Simulation summary

r²SCAN+rVV10 gives an unsupported (100) nanosheet comprising 6 cationic layers of orthorhombic Pca21-ZrO2 (polar axis c, 1×2 cell, bare, 1 Hf for Zr per 51 Å² cell, dopants in the outermost cation layer) (remark: not checked against measurements; the doped film is only metastable) a solution energy (taking up monoclinic HfO2 and giving off monoclinic ZrO2) of 0.112 eV per Hf and a Δ(E_vac,near − E_vac,far) on doping (faces near to and far from the dopants) of 0.05 eV.